DFT results

Crystal, System, Theory, Remark, "Surface stress f_xx (x along the 6.20 Å cell edge, tensile > 0) [N/m]", Surface stress in the in-plane direction orthogonal to the 6.20 Å edge of the surface cell (positive values tensile) [N/m], Surface shear stress magnitude along the 6.20 Å cell vector [N/m]
free-standing wurtzite (P6_3mc) AlN(10-10) slab with 6 cation layers, "2×1 cell, with 1 NH3 taken up on each face per 31 Å² cell", r2SCAN+rVV10, not checked against measurements, 2.48, -0.59, 0.00